Calculated properties

- Sn2GeSe3 (P-3m1): PET-OMAD-S (machine-learned potential) volume 24.6 Å³/atom
- hexagonal niobium disilicide, ε_[1-100] = -1.5%, uniaxial: AM05 density of states within about 0.2 eV of the Fermi level 0.399 states/eV per atom
- Bi1 Nb1 Te4 (P21/m, no. 11): r2SCAN+D3(BJ) energy of formation -0.21 eV/atom
- Bi1 Sb1 Se3, ultrathin sheet: GGA-PBEsol mean distance to the nearest neighbour 2.847 Å, height between the outermost atoms 6.918 Å, lattice constant a 4.054 Å, mean distance from the Se site to its first shell of neighbours 2.913 Å